At the r²SCAN level, TiTaSi$_2$Sb$_2$ (P4mm) shows a V/N of 18.0 Å³/atom.